compound	space group	case	method	remark	result
Hf6CoSe2	P31m	Te substituting for Se, 1 in 6	rev-vdW-DF2	doubtful: it includes the strain energy of another functional's geometry	substitution energy 0.9 eV
Sc3GeS2	P-3m1	-	r²SCAN+D3(BJ)-ATM	-	density of states within about 0.4 eV of the Fermi level 0.388 states/eV per atom
NiZnAs	P4/nmm	-	LDA	-	calculated band gap 0.0 eV
Mg2ScPd2	P-3m1	(11-20) face, 9.0 Å film	GGA-PBEsol	-	surface energy 1.2 J/m2
Lu5SbTeO12	P1	-	SOGGA11	-	mean electron mass 2.44 m_e
HfZrCN	P3m1	-	PET-OMat-S (machine-learned potential)	-	elastic constant C44 119.0 GPa; Poisson's ratio (Hill average) 0.248; longitudinal speed of sound in a polycrystal 6.463 km/s; transverse speed of sound in a polycrystal 3.739 km/s; elastic Debye temperature 534.0 K
Sc4AsTe3	I4/mmm	P replacing Te (site 1 of 2), 1 in 12	GGA-PBEsol	-	substitution energy -0.7 eV
GdIr2Si2	I4/mmm	-	SevenNet-0 (machine-learned potential)	not the ground state	volume 17 Å³/atom
CaNi3Si2	P6/mmm	neutral interstitial N, 36-atom cell, from the pure elements	MACE-MPA-0 (machine-learned potential)	-	defect formation energy 0.0 eV
PtCu2Al	P4/mmm	neutral vacancy on the Al sublattice, 32-atom cell, from the pure elements	SevenNet-l3i5 (machine-learned potential)	-	defect formation energy 2.2 eV
Mn4IrPt3Sn4	P-43m	-	PET-OMat-S (machine-learned potential)	-	energy of formation -0.3 eV/atom
KNiAu3C6N6	P312	neutral interstitial H, 34-atom cell, from the pure elements	r²SCAN	-	defect formation energy 1.4 eV
NiPdPt6Ge4	Pm	-	HSE06	-	volume 15 Å³/atom
Pd2NiAu	P4/mmm	(110) face, 7.9 Å film	GAM	-	work function 4.9 eV
SbTeBr	P3m1	atomically thin sheet, 3 layers	r²SCAN+D3(BJ)	-	calculated band gap 0.0 eV
Hg2Zn2S3Te	P3m1	(11-20) surface, 6.1 Å film	HSE06	-	calculated smallest direct gap 2.237 eV
Sn5S6	C2/m	(010) face, 16.9 Å film	GGA-PBEsol	-	surface energy 0.5 J/m2
Co3AgCu3	R3m	-	EAM (force field)	-	elastic constant C44 27.58 GPa; Poisson's ratio (Hill average) 0.373; longitudinal speed of sound in a polycrystal 4.490 km/s; transverse speed of sound in a polycrystal 2.021 km/s; elastic Debye temperature 292.3 K
In2Ga2N3As	R3m	(11-20) surface, 7.1 Å film	r²SCAN	-	surface energy 0.8 J/m2
Ta2Sn	I4/mmm	-	r²SCAN+SOC	-	energy of formation 0.0 eV/atom
SrAg3Ga9	P-1	-	PBEsol+D3(BJ)	-	density of states within about 0.4 eV of the Fermi level 0.341 states/eV per atom
Zr2TiGeO8	P2	-	HSE06	-	calculated widest gap near the Fermi level 4.706 eV; calculated gap between filled and empty levels 4.706 eV
MoNiAu2	P4mm	(110) face, 5.8 Å film	HSE12	-	calculated band gap 0.0 eV
MgSc2Se	R-3m	-	r²SCAN	-	density of states within about 0.2 eV of the Fermi level 0.733 states/eV per atom; mean Fermi velocity 3.196 10⁵ m/s
WPd5Cu4	P4/mmm	neutral antisite W on the Cu sublattice (site 1 of 2), 40-atom cell	r²SCAN+SOC	-	density of states within about 0.4 eV of the Fermi level 0.590 states/eV per atom
Cu2GeSe2Te	Imm2	-	r²SCAN	-	density of states within about 0.2 eV of the Fermi level 0.049 states/eV per atom
Au6Zn8Ga	R-3	-	r²SCAN	-	lattice constant a 7.435 Å; lattice constant c 16.20 Å; density 11.40 g/cm³; mean distance to the nearest neighbour 2.570 Å; shortest distance between two atoms 2.554 Å
W3Mo	P4/mmm	neutral H interstitial, 32-atom cell	r²SCAN	-	density of states within about 0.4 eV of the Fermi level 0.475 states/eV per atom
KPtO6I	P312	(11-20) surface, 10.4 Å film	GGA-PBEsol	-	ionization energy 6.3 eV
AgCu3Ni2Sn2	R-3m	(11-20) face, 10.7 Å film	HSE06	doubtful: it includes the strain energy of another functional's geometry	surface energy 1.1 J/m2
MgZn2Hg2S3Se2	C2	-	r²SCAN	-	calculated band gap 1.2 eV
Ta4C2N	R-3m	(11-20) face, 4.7 Å film	BEEF-vdW	-	density of states within about 0.2 eV of the Fermi level 0.582 states/eV per atom